DFT results

We ran r²SCAN on Ge substituting for As (next to 4 Al) in GaAl2As3 (P63mc) (1 in 24) (remark: doubtful: the moment doesn't fit the electron count, so bands are partly filled on this k-mesh) and found that its calculated maximum gap around the Fermi energy is 1.141 eV and its calculated highest occupied to lowest unoccupied eigenvalue gap is 0.000 eV.

We ran HISS on Sr2AsI (R-3m, No. 166) and found that its calculated minimum direct band gap is 2.586 eV.